First-principles data

SiC in P63mc, Cu on Si's site at the Si core of the basal 90° Shockley partial, 4H polytype, Burgers vector 1/3⟨1-100⟩, line along ⟨11-20⟩, glide plane (0001), core structure: glide set, with the single-period reconstruction, one defect per 12.3 Å of line by HSE06 on r2SCAN geometries (remark: not checked against measurements) → lowest-formation-energy charge state in the dislocation core, EF at midgap -1 e, ground-state charge of the defect in bulk material away from the dislocation, EF at the middle of the band gap -1 e, Fermi level above the bulk VBM at which the defect at the core changes between charge states +1 and 0 1.25 eV, Fermi level above the bulk VBM at which the defect at the core changes between charge states 0 and -1 1.41 eV, charge transition level ε(+1/0) in the bulk, relative to the VBM 0.05 eV, charge transition level ε(0/-1) in the bulk, relative to the VBM 1.23 eV
Si in Fd-3m, Mn on Si's site at the Lomer edge dislocation, Burgers vector 1/2⟨110⟩, line along ⟨110⟩, glide plane (001), core structure: 5/7 ring, one defect per 15.4 Å of line by HSE06 on r2SCAN geometries (remark: not checked against measurements; the crystal between the cell's cores is strongly sheared) → lowest-formation-energy charge state in the dislocation core, EF at midgap -1 e, ground-state charge of the defect in bulk material away from the dislocation, EF at the middle of the band gap 0.00 e, Fermi level above the bulk VBM at which the defect at the core changes between charge states -1 and -2 0.80 eV, charge transition level ε(+1/0) in the bulk, relative to the VBM 0.26 eV, charge transition level ε(0/-1) in the bulk, relative to the VBM 0.61 eV, charge transition level ε(-1/-2) in the bulk, relative to the VBM 1.00 eV
cubic GaP in F-43m, no. 216, As_Ga substitutional defect at a 90° Shockley partial with Ga core, Burgers vector 1/6⟨112⟩, line along ⟨110⟩, glide plane (111), core structure: glide set, with the double-period reconstruction, one defect per 15.4 Å of line by HSE06 on r2SCAN geometries (remark: not checked against measurements) → lowest-formation-energy charge state in the dislocation core, EF at midgap 2 e, ground-state charge of the defect in bulk material away from the dislocation, EF at the middle of the band gap 1 e, charge transition level ε(+2/+1) in the bulk, relative to the VBM 0.80 eV, charge transition level ε(+1/0) in the bulk, relative to the VBM 1.19 eV, charge transition level ε(0/-1) in the bulk, relative to the VBM 2.19 eV
AlSb in F-43m, Au on Al's site at the Sb core of the 90° Shockley partial, Burgers vector 1/6⟨112⟩, line along ⟨110⟩, glide plane (111), core structure: glide set, with the double-period reconstruction, one defect per 17.5 Å of line by HSE06 on r2SCAN geometries (remark: not checked against measurements) → lowest-formation-energy charge state in the dislocation core, EF at midgap -2 e, ground-state charge of the defect in bulk material away from the dislocation, EF at the middle of the band gap -2 e, charge transition level ε(+1/0) in the bulk, relative to the VBM 0.07 eV, charge transition level ε(0/-1) in the bulk, relative to the VBM 0.40 eV, charge transition level ε(-1/-2) in the bulk, relative to the VBM 0.74 eV
nickel interstitial in amorphous HfSiO4, EF − E_VBM = Eg/2 by DD-PBE0 on r2SCAN geometries (remark: not checked against measurements; a learned potential made the glass) → minimum-energy charge state q 2 e
cubic AlAs in F-43m, no. 216, Cu_Al substitutional defect at a 90° Shockley partial with Al core, Burgers vector 1/6⟨112⟩, line along ⟨110⟩, glide plane (111), core structure: glide set, with the double-period reconstruction, one defect per 16.1 Å of line by HSE06 on r2SCAN geometries (remark: not checked against measurements) → lowest-formation-energy charge state in the dislocation core, EF at midgap 2 e, ground-state charge of the defect in bulk material away from the dislocation, EF at the middle of the band gap -1 e, charge transition level ε(+1/0) in the bulk, relative to the VBM 0.08 eV, charge transition level ε(0/-1) in the bulk, relative to the VBM 0.47 eV, charge transition level ε(-1/-2) in the bulk, relative to the VBM 1.05 eV
an extra Sr atom in phosphosilicate glass with one P to eight Si, Fermi level at mid-gap by DD-PBE0 on r2SCAN geometries (remark: not checked against measurements; the glass is a bond-switching model) → minimum-energy charge state q 2 e